Computed values

With r²SCAN+rVV10, we obtain for a (123̄2)-oriented surface of rhombohedral F₈S in R3̄ a surface energy of 0.09 J/m2.